Calculated properties

Q: What does MACE-MPA-0 (machine-learned potential) give for a neutral vacancy on the Ag sublattice in Ag<sub>3</sub>O (P-31m) (24-atom cell, O-rich growth conditions)?
A: The energy of formation is 0.73 eV.

Task: estimate the SG4 result for the neutral Sc self-interstitial in Sc<sub>6</sub>As<sub>3</sub>PS<sub>2</sub> (C2/m) (36-atom cell, chemical potentials of the pure elements) (remark: doubtful: it includes the strain energy of another functional's geometry).
Answer: energy of formation 3.67 eV

Q: What does r2SCAN+D4 give for a neutral N interstitial in Au<sub>6</sub>Si (P4/mmm) (28-atom cell, Si-rich growth conditions) (remark: doubtful)?
A: The energy of formation is 2.07 eV.

Q: What does DFT-HSE06 give for a neutral Fe vacancy in Y3Fe2B2N3 (I4/mmm) (50-atom cell, from the pure elements) (remark: doubtful: it includes the strain energy of another functional's geometry)?
A: The energy of formation is 1.80 eV.

Task: estimate the DFT-PBEsol result for a neutral vacancy on the Si sublattice in TaMn<sub>2</sub>Si (Fm-3m) (32-atom cell, chemical potentials of the pure elements).
Answer: energy of formation 5.31 eV

Task: estimate the DFT-r2SCAN result for a neutral vacancy on the Rh sublattice (next to 8 Ir and 4 Rh) in Ir<sub>5</sub>Rh<sub>3</sub> (Cmmm) (32-atom cell, Ir-rich growth conditions).
Answer: energy of formation 1.72 eV

Task: estimate the optPBE-vdW result for a neutral Pt vacancy in PtPd (P-6m2) (36-atom cell, Pt-rich) (remark: doubtful: it includes the strain energy of another functional's geometry).
Answer: energy of formation 0.95 eV

Q: What does MACE-MPA-0 (machine-learned potential) give for a neutral Zn antisite on the Al site (site 2 of 2) in ZnAl<sub>2</sub>SnO<sub>6</sub> (R3) (40-atom cell, chemical potentials of the pure elements)?
A: The energy of formation is 4.89 eV.

Q: What does OFR2 give for a neutral vacancy on the Ga sublattice (5-fold site) in SrRhGa<sub>6</sub> (P4/mmm) (32-atom cell, chemical potentials of the pure elements) (remark: doubtful: it includes the strain energy of another functional's geometry)?
A: The energy of formation is 1.33 eV.

Q: What does DFT (LDA) give for a neutral Cd antisite on the Zr site in ZrCd<sub>3</sub> (Pm-3m) (32-atom cell, Cd-rich growth conditions) (remark: doubtful: it includes the strain energy of another functional's geometry)?
A: The energy of formation is 0.43 eV.

Q: What does SCAN give for a neutral C interstitial in AlB2-type NbB<sub>2</sub> (P6/mmm) (24-atom cell, Nb-rich growth conditions) (remark: doubtful: it includes the strain energy of another functional's geometry)?
A: The energy of formation is 6.16 eV.

Task: estimate the TM result for a neutral vacancy on the As sublattice in Th3P4-type Pa<sub>3</sub>As<sub>4</sub> (28-atom cell, As-rich growth conditions) (remark: doubtful: it includes the strain energy of another functional's geometry).
Answer: energy of formation 3.53 eV

Task: estimate the DFT-r2SCAN result for a neutral Na antisite on the Au site in NaAu<sub>3</sub>TiTe<sub>4</sub> (P-43m) (36-atom cell, chemical potentials of the pure elements).
Answer: energy of formation -1.17 eV

Task: estimate the DFT-HSE06 result for a neutral O interstitial in BaIr<sub>2</sub> (P4<sub>3</sub>32) (24-atom cell, Ir-rich growth conditions) (remark: doubtful: it includes the strain energy of another functional's geometry).
Answer: energy of formation -1.48 eV

Task: estimate the DFT-PBEsol result for a neutral vanadium antisite on the Cr site in VCr<sub>4</sub>Al (F-43m) (24-atom cell, chemical potentials of the pure elements).
Answer: energy of formation 0.06 eV

Task: estimate the PET-OMAD-S (machine-learned potential) result for a neutral Au antisite on the Pt site (next to 8 Pd and 4 Pt) in Pt<sub>3</sub>Pd<sub>4</sub>Au (C2/m) (32-atom cell, chemical potentials of the pure elements).
Answer: energy of formation 0.06 eV

Task: estimate the DFT-HSE06 result for a neutral vacancy on the Ba sublattice (13-fold site) in Ba<sub>5</sub>Bi<sub>2</sub>O<sub>2</sub> (P4/mmm) (36-atom cell, chemical potentials of the pure elements) (remark: doubtful: it includes the strain energy of another functional's geometry).
Answer: energy of formation 3.77 eV

Task: estimate the DFT-HSE06 result for a neutral Ir vacancy in IrRh (Pmmn) (32-atom cell, Ir-rich) (remark: doubtful: it includes the strain energy of another functional's geometry).
Answer: energy of formation 2.23 eV

Q: What does r2SCAN+D3(BJ) give for a neutral vacancy on the Ir sublattice in IrAlF<sub>6</sub> (R-3) (32-atom cell, chemical potentials of the pure elements)?
A: The energy of formation is 4.52 eV.

Task: estimate the DFT-PBEsol result for a neutral vacancy on the Bi sublattice (site 1 of 3) in ScBi<sub>3</sub>S<sub>6</sub> (P2<sub>1</sub>/m) (40-atom cell, chemical potentials of the pure elements).
Answer: energy of formation 2.38 eV

Task: estimate the PET-OMAD-S (machine-learned potential) result for a neutral Zr antisite on the Sc site (6-fold site) in Sc<sub>2</sub>Zr<sub>3</sub>Zn<sub>2</sub> (R3m) (28-atom cell, chemical potentials of the pure elements).
Answer: energy of formation 0.33 eV

Task: estimate the DFT-r2SCAN result for a neutral Co antisite on the Cr site in CrCoB (Fmmm) (36-atom cell, chemical potentials of the pure elements) (remark: doubtful).
Answer: energy of formation -0.88 eV

Task: estimate the DFT-HSE06 result for a neutral Pd antisite on the Sb site (10-fold site) in Sr<sub>3</sub>Pd<sub>4</sub>Sb<sub>4</sub> (Pmmm) (33-atom cell, chemical potentials of the pure elements) (remark: doubtful: it includes the strain energy of another functional's geometry).
Answer: energy of formation 1.68 eV

Task: estimate the DFT (LDA) result for a neutral Cd antisite on the Hg site (site 2 of 2) in Cd<sub>2</sub>HgSe<sub>3</sub> (R3) (24-atom cell, chemical potentials of the pure elements) (remark: doubtful: it includes the strain energy of another functional's geometry).
Answer: energy of formation -0.66 eV